First-principles data

Formula; Space group; Functional; Result
Sr2CaTi3O9; Pm; DFT-r2SCAN; "hole mass (along [101]) 1.5 m_e; hole mass (along b) 3.3 m_e; hole mass (along [10−1]) 9.4 m_e"
K2Zn(SO4)2·6H2O; #14; DFT-r2SCAN; "hole mass (along c) 8.0 m_e; hole mass (along b) 26 m_e"
Fe3O4F2; #12; r2SCAN+U; "hole mass (along b) 0.66 m_e; hole mass (at 6° from a) 1.4 m_e; hole mass (at 6° from the normal to the ab plane) 5.5 m_e"
Mn4SiO7TeCl2; #11; r2SCAN+U+rVV10; hole mass (along a) 22 m_e
TaBiCa2O6; #148; DFT-r2SCAN; "hole mass (in the ab plane) 0.49 m_e; hole mass (along c) 3.1 m_e"
larsenite (ZnPbSiO4); -; DFT-r2SCAN; "hole mass (along a) 3.3 m_e; hole mass (along c) 3.5 m_e; hole mass (along b) 29 m_e"
Na2OsCdH6; P-3m1; DFT-r2SCAN; "hole mass (in the ab plane) 7.1 m_e; hole mass (along c) 2.6 m_e"
C26H38Cl2N2O4Ru2; #2; r2SCAN+rVV10; hole mass (at 6° from the normal to the bc plane) 32 m_e